Task: estimate the ωB97X-D3(BJ) result for the protonolysis reaction Si(CH3)4(g) + CH3SH(g) → Si(CH3)3(SCH3)(g) + CH4(g).
Answer: new Si–S bond length in the first product 2.14 Å, MBO(Si–S) for the new bond in the first product 1.10, q_Si (Hirshfeld, product 1) 0.35 e, distance between the newly bonded H and C atoms in the second product 1.10 Å and Mayer bond order (MBO) of the newly formed H–C bond in the second product 1.00